Calculated properties

- tetragonal Pb$_{3}$ZrTi$_{2}$O$_{9}$ (space group P4mm), uniaxially strained by +3% along [110], zero transverse strain: DFT-PBE hole eff. mass (directional harmonic avg.) 0.680 m₀, energy difference ΔE with respect to the unstrained lattice 7.777 meV/atom, σ$_{uniaxial}$ (tensile > 0) 5.747 GPa
- cubic Rb$_{4}$MoS$_{4}$ (space group P-43m): HSE03 largest on-site spin moment 1.530 Bohr magnetons
- orthorhombic Fe$_{2}$CoNi (space group Pmma): DFT-PBEsol magnetic moment per atom 1.73 μB/atom
- rhombohedral FeCo$_{3}$S$_{8}$ (space group R-3): DFT-PBE magnetic moment per atom 0.25 μB/atom